r2SCAN+rVV10 gives a slab model of the orthorhombic Pca21 ZrO2 (101) surface (free-standing, 8 cation layers) (polar c axis, 3 O replaced with F (2 F per O) on each face of a 37 Å² surface cell) (remark: not checked against measurements; it may have no barrier to the lower form; only metastable) an effective coordination number CN_eff for cation plane 7, starting from the surface with positive polarization charge of 6.5 and an effective coordination number CN_eff for cation plane 8, starting from the surface with positive polarization charge of 5.8.
r2SCAN+rVV10 gives a slab model of the orthorhombic Pca21 HfO2 (101) surface (free-standing, 8 cation layers) (P ∥ c, F⁻(ads) on the P+ face and H⁺(ads) on the P− face, 1 of each per 36 Å² cell) (remark: not checked against measurements) an effective coordination number CN_eff for cation plane 7, starting from the surface with positive polarization charge of 6.5 and an effective coordination number CN_eff for cation plane 8, starting from the surface with positive polarization charge of 5.1.
r2SCAN+rVV10 gives a slab model of the orthorhombic Pca21 Hf0.5Zr0.5O2 (011) surface (free-standing, 7 cation layers) (polar axis: c, ordering: alternate Hf and Zr planes, adsorbates: none) (remark: not checked against measurements; it may have no barrier to the lower form; only metastable) an effective coordination number CN_eff for cation plane 7, starting from the surface with positive polarization charge of 5.2.